DFT results

CsKS [P4/nmm], (100) surface, 12.6 Å film by HSEsol → computed band-gap energy 2.44 eV
Ti₂EuBaO₅ [#107] by HSE06 → computed band-gap energy 0.00 eV
ordered Sc₀.₅In₀.₅N(11-20) surface [#156], d_slab = 7.1 Å by N12 → computed band-gap energy 1.19 eV
Cs2BaCdHgS4 [Cm] by HSE06 → computed band-gap energy 2.34 eV
AuV₂ [#69] by PBEsol → computed band-gap energy 0.00 eV
Zn₂BaSb₂(100) surface [#129], d_slab = 5.0 Å by BEEF-vdW → computed band-gap energy 0.00 eV
W4SnS10 [Cm] by HISS → computed band-gap energy 0.21 eV
PdTi₅ [#10] by HSE06 → computed band-gap energy 0.00 eV
BaKSb(110) surface [#216], d_slab = 14.4 Å by LDA → computed band-gap energy 0.66 eV
PtTa(110) surface [#123], d_slab = 5.9 Å by LDA → computed band-gap energy 0.00 eV; vs experiment: bulk PtTa (phase not stated): band gap = 0 eV (a metal, no gap)
GaZn₂Rh(0001) surface [#194], d_slab = 15.8 Å by HSE12s → computed band-gap energy 0.00 eV
AlGa₃PN₂As [#6] by HSE06 → computed band-gap energy 0.61 eV